Crystal & Space group & System & Theory & Remark & Result & experimental value \\
\hline
Ru5Ni3 & P3m1 & (11-20) surface, 5.3 Å film & DFT-PBEsol & - & mean nearest-neighbour distance 2.442 angstrom; distance between the top and bottom atomic planes of the slab 3.851 angstrom; min. internuclear distance 2.381 angstrom & - \\
UCoP$_{2}$ (100) surface & P4/nmm & film thickness 7.3 Å & PBEsol+SOC & doubtful & computed E$_{g}$ 0.0 eV & - \\
Zr$_{3}$Ti$_{3}$Ge$_{2}$P & P-62m & neutral vacancy on the germanium sublattice ($\mathrm{V_{Ge}}$), 27-atom simulation cell, with respect to the elemental phases & MACE-MPA-0 (machine-learned potential) & - & E$_{form}$ 3.9 eV & - \\
Sr$_{2}$Cu & C2/m & neutral vacancy on the copper sublattice ($\mathrm{V_{Cu}}$), 36-atom supercell & DFT-PBEsol & - & mean density of states in a window of roughly ±0.4 eV centred on E$_{F}$ 0.853 states/eV per atom & - \\
TaNbNi & Fddd & - & DFT-HSE06 & - & computed E$_{g}$ 0.0 eV & - \\
Ga$_{3}$NAsSb & Imm2 & - & DFT-PBEsol & - & B$_{0}$ 79 GPa & - \\
ordered GaAs$_{0.8}$Sb$_{0.2}$ (100) surface & I-4m2 & film thickness 4.1 Å & DFT-HSE06 & - & computed E$_{g}$ 1.7 eV & - \\
Pt$_{4}$In (001) surface & Imma & film thickness 13.9 Å & DFT-PBEsol & - & computed E$_{g}$ 0.0 eV & - \\
Cs2CoS2F & P-3m1 & neutral Co-on-S antisite, 24-atom cell & GW (G₀W₀@r2SCAN) & doubtful & computed maximum bandgap in the neighbourhood of the Fermi energy 0.489 eV; computed HOMO-LUMO gap 0.489 eV & - \\
RhPd$_{3}$As$_{8}$ (0001) surface & R-3 & film thickness 10.4 Å & DFT (LDA) & doubtful: the cells may differ in a second way, such as a distortion that only some of them made, so their differences needn't come from the stated change & work function Φ 5.0 eV & - \\
ordered YTe$_{0.5}$S$_{0.5}$ & R3m & - & DFT-HSE06 & - & computed E$_{g}$ 0.0 eV & - \\
Zr$_{5}$VRu$_{4}$ & P4/mmm & - & N12 & not the ground state; doubtful & mean density of states in a window of roughly ±0.2 eV centred on E$_{F}$ 0.688 states/eV per atom & - \\
TaWMo$_{2}$Se$_{8}$ & P-6m2 & hafnium atom occupying a molybdenum lattice site ($\mathrm{Hf_{Mo}}$), 1 out of 6 & r2SCAN+rVV10 & - & lattice constant a 3.375 angstrom; c-axis lattice parameter 26.05 angstrom; ⟨d$_{NN}$⟩ (dopant site, 6-fold coordination) 2.631 angstrom; volumetric strain based on volume per atom 1.413 % & - \\
MgCd$_{3}$HgTe$_{5}$ (010) surface & Cm & film thickness 6.9 Å & DFT-HSE06 & - & electron affinity 3.5 eV & - \\
PdAl$_{2}$ & Fm-3m & indium atom occupying an aluminum lattice site ($\mathrm{In_{Al}}$), 1 out of 32 & DFT-r2SCAN & - & lattice constant a 5.919 angstrom; ⟨d$_{NN}$⟩ (dopant site, 4-fold coordination) 2.668 angstrom; volumetric strain based on volume per atom 0.878 % & - \\
MgBeZn$_{2}$Te$_{4}$ & P3m1 & - & DFT-r2SCAN & - & V/N 28 Å3/atom & - \\
Rh$_{3}$Pt$_{7}$ & - & slab cut parallel to the (100) plane, approximately 14 Å thick, {110} in cubic notation & SG4 & - & mean density of states in a window of roughly ±0.2 eV centred on E$_{F}$ 1.867 states/eV per atom & - \\
Y$_{2}$Pt$_{8}$P & Cm & neutral nitrogen interstitial ($\mathrm{N_{i}}$), 33-atom supercell & optB88-vdW & - & mean density of states in a window of roughly ±0.4 eV centred on E$_{F}$ 0.445 states/eV per atom & - \\
Sn3O4 & P21/c & Br substituting for O (site 1 of 2), 1 in 16 & optB88-vdW & doubtful: it includes the strain energy of another functional's geometry & substitution energy E$_{sub}$ 3.5 eV & - \\
InGa$_{7}$N$_{7}$As & Pm & neutral vacancy on the nitrogen sublattice ($\mathrm{V_{N}}$) (site 6 of 7), 32-atom simulation cell, with respect to the elemental phases & r2SCAN+SOC & doubtful: it includes the strain energy of another functional's geometry & E$_{form}$ 0.1 eV & - \\
Ga3AlN3As & Cm & neutral F interstitial, 32-atom cell & DFT-r2SCAN & - & largest displacement of a host atom 0.241 angstrom & - \\
monoclinic InNbO$_{4}$ & - & palladium atom occupying an indium lattice site ($\mathrm{Pd_{In}}$), 1 out of 4 & r2SCAN+rVV10 & - & total spin magnetic moment of the cell 1 μB; highest spin magnetic moment among all atomic sites 0.604 μB & - \\
Ir$_{5}$Al & Cmmm & platinum atom occupying an iridium lattice site ($\mathrm{Pt_{Ir}}$) (site 1 of 3), 1 out of 30 & vdW-DF3-opt1 & - & mean density of states in a window of roughly ±0.4 eV centred on E$_{F}$ 0.883 states/eV per atom & - \\
CdSnO3 & Pnma & (100) surface, 11.2 Å film & r2SCAN+D3(BJ)-ATM & - & electron affinity 5.2 eV & - \\
ThPt$_{2}$ (001) surface & I4/mmm & film thickness 14.3 Å & DFT (LDA) & doubtful: it includes the strain energy of another functional's geometry & surface energy σ 1.3 J/m² & - \\
ScGe & Pnma & (001) surface, 10.8 Å film & DFT-PBEsol & - & work function Φ 3.8 eV & - \\
Sr2PbSnO6 & P21/c & (010) surface, 8.8 Å film & DFT-HSE06 & - & mean nearest-neighbour distance 2.112 angstrom; distance between the top and bottom atomic planes of the slab 7.963 angstrom; min. internuclear distance 1.942 angstrom & - \\
LiOH & P4/nmm & - & r2SCAN+D3(BJ) & - & lattice constant a 3.486 angstrom & a = 3.56, c = 4.34 Å (tetragonal) \\
Zr$_{4}$NiGa & I422 & zinc atom occupying a nickel lattice site ($\mathrm{Zn_{Ni}}$), 1 out of 4 & DFT-PBEsol & - & substitution energy E$_{sub}$ 0.4 eV & - \\
VAu$_{8}$ (110) surface & I4/mmm & film thickness 12.3 Å & DFT-PBEsol & not the ground state & surface energy σ 1.1 J/m² & - \\
CaMgGe & P4/nmm & - & DFT-PBEsol & - & V/N 23 Å3/atom & - \\
SrSn$_{2}$Te$_{3}$ (010) surface & C2/m & film thickness 20.5 Å & r2SCAN+SOC & - & E$_{vac}$ − E$_{VBM}$ 5.0 eV & - \\